monoclinic HfO2 [P2_1/c], strontium–niobium complex (Sr_Hf–Nb_Hf), charge 0, spin 1/2, about C1 symmetry, nucleus: Hf with 7 O at 2.02 to 2.46 Å, 2.03 Å from the atom with the most spin
functional: HSE06
remark: this charge is never the stable one; the isotropic part lacks core polarization
¹⁷⁷Hf Fermi contact hyperfine interaction: -24.0 MHz
dipolar ¹⁷⁷Hf hyperfine coupling constant T (A∥ = a_iso + 2T): -0.91 MHz